Simulation summary

formula	space group	system	method	result
tetragonal Hf$_{4}$NiGe	I422, tetragonal	(100) surface plane, 12.9 Å thick film	DFT-PBEsol	surface energy per unit area 2.32 J m-2
FeCoPt4Ni2	I4/mmm	(100) surface, 3.8 Å film	DFT-HSE06	mean density of states in a window of roughly ±0.2 eV centred on E$_{F}$ 0.344 states/eV per atom; spin polarisation near the Fermi level -32.36 %; largest on-site spin moment 3.658 μB
Sc3AsSe2	C2/m	(010) surface, 5.7 Å film	DFT-r2SCAN	average nearest-neighbour interatomic distance 2.672 Å; vertical distance between the film's topmost and bottommost nuclei 4.130 Å; minimum atomic pair distance r$_{min}$ 2.594 Å
rhombohedral MgCrO$_{3}$	R$\bar{3}$, rhombohedral	-	r2SCAN-L	calculated band gap E$_{g}$ 0.00 eV